{"formula": "Ta2FePd", "sg": "P4/mmm", "xc": "DFT-r2SCAN", "heat of formation [eV atom⁻¹]": -0.11}
{"formula": "YRhAl2", "sg": "Cmcm", "xc": "DFT-r2SCAN", "heat of formation [eV atom⁻¹]": -0.88}